Simulation summary

(010)-oriented α-SnS surface, 6.0 Å thick film
functional: HSE06@PBE
CBM depth below vacuum: 4.15 eV
lab value: SnS (Pnma): electron affinity = 3.65 eV (single crystal, 300 K, XPS and IPES)

(11-20)-oriented MgSnN2 surface in P3m1, 3.5 Å thick film
functional: HSE03
CBM depth below vacuum: 4.10 eV

(100)-oriented bronze-phase TiO2 surface, 11.6 Å thick film
functional: revPBE
CBM depth below vacuum: 4.46 eV
lab value: TiO2 (phase not stated): electron affinity = 4.2 eV (approximate, solar cell photoanode)

(110)-oriented GaSb-I surface, 4.3 Å thick film
functional: LDA
CBM depth below vacuum: 4.12 eV
lab value: electron affinity = 4.06 eV (single crystal, (110) face, photoelectric threshold minus gap)

Na2ReI6 in R-3, two-dimensional crystal, layer number N = 1
functional: LDA
CBM depth below vacuum: 5.50 eV

ordered TiSe0.5S1.5, two-dimensional crystal
functional: HSE06
CBM depth below vacuum: 5.55 eV

BaLa2HfO6, (001) slab, approximately 9 Å thick, indexed in the ordered unit cell, with Bi on the outermost La sites
functional: PBE
CBM depth below vacuum: 2.43 eV

(100)-oriented ordered Hf0.5Zr0.5O2 surface in Pmmn, 5.4 Å thick film
functional: HSE06@PBE
CBM depth below vacuum: 1.52 eV

(11-20)-oriented ordered Li2S0.5Se0.5 surface in R-3m, 10.4 Å thick film
functional: PBE+D4
CBM depth below vacuum: 2.17 eV

CuCl in P42/ncm, two-dimensional crystal, layer number N = 1
functional: PBE+D3(BJ)
CBM depth below vacuum: 3.24 eV

BN in P-6m2, sheet, 3 layers
functional: SCAN
CBM depth below vacuum: 1.12 eV
lab value: BN (cubic, F-43m): electron affinity = -0.3 eV

(010)-oriented ordered In0.6Al0.4P0.4As0.6 surface in Cm, 6.2 Å thick film
functional: HSE06@PBE
CBM depth below vacuum: 4.45 eV

wurtzite ZnS in P63mc, (10-10) surface, 16.2 Å film
functional: revPBE+D3
CBM depth below vacuum: 3.30 eV
lab value: ZnS (cubic, F-43m): electron affinity = 3.9 eV (298 K)

ordered HfSSe0.5Te0.5, two-dimensional crystal
functional: PBEsol
CBM depth below vacuum: 4.92 eV

(10-10)-oriented Al6C3SeS2 surface in P31m, 10.4 Å thick film
functional: PBEsol
CBM depth below vacuum: 3.31 eV

SnO in Pmn21, two-dimensional crystal, 2 monolayers
functional: PBE+D3(BJ)
CBM depth below vacuum: 3.12 eV
lab value: SnO (P4/nmm): electron affinity = 3.8 eV (printed film about 4 nm thick, UPS)

(0001)-oriented corundum-type In2O3 surface in R-3c, 9.7 Å thick film
functional: PBEsol+D3(BJ)
CBM depth below vacuum: 5.11 eV
lab value: In2O3 (Ia-3): electron affinity = 4.5 eV

(100)-oriented rutile HfO2 surface, 9.6 Å thick film
functional: PBEsol
CBM depth below vacuum: 3.56 eV
lab value: HfO2 (phase not stated): electron affinity = 2.7 eV

GeAs, two-dimensional crystal
functional: HSE06@PBE
CBM depth below vacuum: 3.44 eV

SnHfO3 in R-3, two-dimensional crystal, layer number N = 1
functional: HSE06@PBE
CBM depth below vacuum: 1.54 eV

(11-20)-oriented ordered Mg0.75Zn0.25O surface in R-3m, 4.5 Å thick film
functional: PBE
CBM depth below vacuum: 3.71 eV

(11-20)-oriented Ca2SbCl surface in P3m1, 9.2 Å thick film
functional: LDA
CBM depth below vacuum: 3.05 eV

(11-20)-oriented ordered Cd0.5Hg0.5S0.75Se0.25 surface in P3m1, 4.3 Å thick film
functional: PBEsol
CBM depth below vacuum: 3.92 eV

(111)-oriented vacancy-ordered double perovskite Cs2SnCl6 surface, 6.2 Å thick film
functional: r²SCAN
CBM depth below vacuum: 3.62 eV

(11-20)-oriented ordered Sn0.5Ge0.5 surface in P3m1, d_slab = 6.5 Å, hydrogen termination
functional: PBEsol
CBM depth below vacuum: 3.77 eV

Si3GeSn2 in Imm2, (100) surface, 6.2 Å film, hydrogen-capped
functional: PBE
CBM depth below vacuum: 3.41 eV

CdI2-type HfS2, two-dimensional crystal, layer number N = 1
functional: r2SCAN+D3(BJ)
CBM depth below vacuum: 5.04 eV

K4ZnP2 in R-3m, (11-20) surface, 11.2 Å film
functional: PBE
CBM depth below vacuum: 1.36 eV

alpha-LiAlO2 in R-3m, (11-20) surface, 7.1 Å film
functional: HSE06@PBE
CBM depth below vacuum: 2.11 eV

(010)-oriented Ta2O5 surface in Cmmm, 6.6 Å thick film
functional: PBEsol
CBM depth below vacuum: 4.01 eV
lab value: Ta2O5 (phase not stated): electron affinity = 3.3 eV

(001)-oriented ordered Ge0.5Si0.5O2 surface in P21/c, 4.7 Å thick film
functional: LAK
CBM depth below vacuum: 3.44 eV

Mo3S4Se2, I substituting for S (site 3 of 4) in a sheet, 1 in 12
functional: LDA
remark: doubtful
CBM depth below vacuum: 4.11 eV